First-principles data

Compound	System	Functional	Remark	C_Q (e²qQ/h) of ⁶⁷Zn [MHz]
amorphous InGaZnO4	Zn atom (bonded to 4 O and 1 H; to 5 O without the defect; 2.21 Å from the defect) at an O vacancy holding one H (charge +1; as H on metal; the missing O was bonded to 2 In and 2 Zn; nearest metals In at 2.0 Å, Zn at 2.2 Å, Zn at 2.2 Å, In at 2.6 Å and Zn at 3.2 Å)	HSE06 on r2SCAN geometries	such values missed their lab check; a learned potential made the glass	22.7